| formula | symmetry | case | method | remark | result |
|---|---|---|---|---|---|
| wurtzite AlN | P63mc | interstitial Ta | r2SCAN with HSE06 band edges | a lower state may be missing; an unsure finite-size correction | zero phonon line (hole capture at charge +2) 3.03 eV; relaxation energy (hole capture at charge +2) 0.65 eV; mean phonon energy (hole capture at charge +2) 82 meV; lower bound on the Huang Rhys factor (hole capture at charge +2) 8.0; classical barrier to nonradiative capture (hole capture at charge +2) 2.17 eV; emission width at 300 K (hole capture at charge +2) 0.57 eV |
| β-CSi | - | Cd_{C} center | HSE06 | a lower state may be missing | zero phonon line (electron capture at charge +3) 1.17 eV; relaxation energy (electron capture at charge +3) 0.18 eV; mean phonon energy (electron capture at charge +3) 82 meV; classical barrier to nonradiative capture (electron capture at charge +3) 1.39 eV; emission peak if radiative (electron capture at charge +3) 1.00 eV; emission width at 300 K (electron capture at charge +3) 0.30 eV |
| bixbyite In2O3 | Ia-3 | Pd on In's site, on the 8a site with 6 O neighbours at a mean 2.18 Å | HSE06 | - | zero phonon line (hole capture at charge 0) 2.27 eV; relaxation energy (hole capture at charge 0) 1.14 eV; mean phonon energy (hole capture at charge 0) 52 meV; lower bound on the Huang Rhys factor (hole capture at charge 0) 21.9; classical barrier to nonradiative capture (hole capture at charge 0) 0.28 eV; emission peak if radiative (hole capture at charge 0) 1.12 eV |
| rutile F2Mg | - | Ta_{Mg} center | DD-RSH-CAM | - | zero phonon line (electron capture at charge +3) 8.07 eV; relaxation energy (electron capture at charge +3) 2.31 eV; mean phonon energy (electron capture at charge +3) 62 meV; classical barrier to nonradiative capture (electron capture at charge +3) 3.60 eV; emission peak if radiative (electron capture at charge +3) 5.77 eV; emission width at 300 K (electron capture at charge +3) 0.98 eV |
| ordered In0.125Al0.875N | Cm | Mo_{Al} center, chemically ordered alloy, 4b site, 4 N neighbors, mean bond length 1.90 Å | DD-RSH-CAM | - | zero phonon line (electron capture at charge +2) 3.30 eV; relaxation energy (electron capture at charge +2) 0.75 eV; mean phonon energy (electron capture at charge +2) 96 meV; lower bound on the Huang Rhys factor (electron capture at charge +2) 7.8; classical barrier to nonradiative capture (electron capture at charge +2) 2.18 eV; emission peak if radiative (electron capture at charge +2) 2.55 eV |
| fluorite CaF2 | - | O_{F} center | r2SCAN with HSE06 band edges | this method missed its lab check on levels | zero phonon line (electron capture at charge 0) 5.28 eV; relaxation energy (electron capture at charge 0) 1.96 eV; mean phonon energy (electron capture at charge 0) 43 meV; lower bound on the Huang Rhys factor (electron capture at charge 0) 46.0; classical barrier to nonradiative capture (electron capture at charge 0) 1.41 eV; emission width at 300 K (electron capture at charge 0) 0.83 eV |
| hexagonal MoTe2 | - | B_{Te} center | HSE06 | - | zero phonon line (electron capture at charge 0) 0.85 eV; relaxation energy (electron capture at charge 0) 0.13 eV; mean phonon energy (electron capture at charge 0) 44 meV; lower bound on the Huang Rhys factor (electron capture at charge 0) 2.9; classical barrier to nonradiative capture (electron capture at charge 0) 1.04 eV; emission peak if radiative (electron capture at charge 0) 0.73 eV |
| YAG (Y3Al5O12) | Ia-3d | Ga on Y's site | r2SCAN with HSE06 band edges + a polaron self-interaction correction | - | zero phonon line (electron capture at charge +1) 4.87 eV; relaxation energy (electron capture at charge +1) 1.35 eV; mean phonon energy (electron capture at charge +1) 64 meV; lower bound on the Huang Rhys factor (electron capture at charge +1) 21.0; classical barrier to nonradiative capture (electron capture at charge +1) 2.28 eV; emission width at 300 K (electron capture at charge +1) 0.76 eV |
| Si2ON2 | Cmc21 | interstitial Fe | DD-RSH-CAM | a lower state may be missing; this method missed its lab check on levels | zero phonon line (hole capture at charge +1) 4.30 eV; relaxation energy (hole capture at charge +1) 0.80 eV; mean phonon energy (hole capture at charge +1) 87 meV; lower bound on the Huang Rhys factor (hole capture at charge +1) 9.2; classical barrier to nonradiative capture (hole capture at charge +1) 3.85 eV; emission peak if radiative (hole capture at charge +1) 3.50 eV |
| beta-Ga2O3 | C2/m | Bi on Ga's site, on the 4i site with 6 O neighbours at a mean 2.00 Å | r2SCAN with HSE06 band edges | - | zero phonon line (hole capture at charge 0) 2.12 eV; relaxation energy (hole capture at charge 0) 0.87 eV; mean phonon energy (hole capture at charge 0) 65 meV; lower bound on the Huang Rhys factor (hole capture at charge 0) 13.4; classical barrier to nonradiative capture (hole capture at charge 0) 0.45 eV; emission width at 300 K (hole capture at charge 0) 0.61 eV |
| rutile (O2Ti) | - | Cu_{Ti} center | r2SCAN with HSE06 band edges | this method missed its lab check on levels | zero phonon line (electron capture at charge -1) 2.00 eV; relaxation energy (electron capture at charge -1) 0.65 eV; mean phonon energy (electron capture at charge -1) 79 meV; lower bound on the Huang Rhys factor (electron capture at charge -1) 8.2; classical barrier to nonradiative capture (electron capture at charge -1) 0.70 eV; emission width at 300 K (electron capture at charge -1) 0.56 eV |
| alpha-N4Si3 | P31c | Mn_{i} center | HSE06 | a lower state may be missing; this method missed its lab check on levels | zero phonon line (hole capture at charge +1) 3.38 eV; relaxation energy (hole capture at charge +1) 0.72 eV; mean phonon energy (hole capture at charge +1) 80 meV; lower bound on the Huang Rhys factor (hole capture at charge +1) 9.1; classical barrier to nonradiative capture (hole capture at charge +1) 2.46 eV; emission peak if radiative (hole capture at charge +1) 2.66 eV |
| 2H-MoS2 | - | Be_{Mo} center | HSE06 | - | zero phonon line (hole capture at charge -2) 0.96 eV; relaxation energy (hole capture at charge -2) 0.04 eV; emission peak if radiative (hole capture at charge -2) 0.92 eV; emission width at 300 K (hole capture at charge -2) 0.11 eV |
| MgO | - | C_{Mg} center | DD-RSH-CAM | - | zero phonon line (hole capture at charge +1) 4.67 eV; relaxation energy (hole capture at charge +1) 2.39 eV; mean phonon energy (hole capture at charge +1) 100 meV; lower bound on the Huang Rhys factor (hole capture at charge +1) 23.9; classical barrier to nonradiative capture (hole capture at charge +1) 0.55 eV; emission peak if radiative (hole capture at charge +1) 2.29 eV |
| hafnon (HfO4Si) | - | As_{O} center | HSE06 | not checked against measurements | zero phonon line (hole capture at charge -1) 4.30 eV; relaxation energy (hole capture at charge -1) 1.07 eV; mean phonon energy (hole capture at charge -1) 65 meV; classical barrier to nonradiative capture (hole capture at charge -1) 2.43 eV; emission peak if radiative (hole capture at charge -1) 3.23 eV; emission width at 300 K (hole capture at charge -1) 0.67 eV |
| c-BN | - | Co_{B} center | DD-RSH-CAM | this method missed its lab check on levels | zero phonon line (electron capture at charge 0) 4.15 eV; relaxation energy (electron capture at charge 0) 0.44 eV; mean phonon energy (electron capture at charge 0) 141 meV; lower bound on the Huang Rhys factor (electron capture at charge 0) 3.1; classical barrier to nonradiative capture (electron capture at charge 0) 7.86 eV; emission peak if radiative (electron capture at charge 0) 3.72 eV |